Formula; Space group; Case; Functional; Remark; Result
amorphous SiO2 with 4.1 OH per nm²; -; "reaction [C6H4N3]* + Mo(CO)6 → [C6H4N3]Mo(CO)5* + CO at a full inhibitor layer of benzotriazole (bound by benzotriazole + OH* → C6H4N3* + H2O; 2.1 per nm²), less one molecule per cell,, 1.45 nm² cell"; ωB97M-V//r2SCAN+rVV10; "not checked against measurements; one patch of a glass that a learned potential made; the reference layer relaxed to a lower form; the slab has a lower form"; "reaction energy (from the separated reactants to the adsorbed products) 0.11 eV; reaction energy (from the separated reactants to the separated products) 0.33 eV"
monoclinic InGaZnO4 (indium gallium zinc oxide); P2/m; point defect Co_Ga, Ga and Zn ordered in rows, charge 0, spin 2, about Cs symmetry, nucleus: O with 1 Ga at 1.88 Å, 2 Zn at 1.97 Å and 1 Co at 2.16 Å, 2.16 Å from the atom with the most spin; HSE06; -; "isotropic ¹⁷O hyperfine coupling a -9.46 MHz; axial ¹⁷O hyperfine coupling b (A∥ = a + 2b) -3.92 MHz; net spin on the atom (in its Voronoi cell) 0.075 electrons; net s spin on the atom (in its PAW sphere) 0.005 electrons; net p spin on the atom (in its PAW sphere) 0.066 electrons"